{"formula": "CsAmCl3", "sg": "P4/mbm, #127", "xc": "r²SCAN+rVV10", "number of electrons in occupied 5p states per Cs atom": 6.0, "occupied Cs 5p band centre relative to the VBM [eV]": -10.39, "number of electrons in occupied 6d states per Am atom": 1.0, "occupied Am 6d band centre relative to the VBM [eV]": -5.81, "number of electrons in occupied 5f states per Am atom": 7.0, "occupied Am 5f band centre relative to the VBM [eV]": -0.31}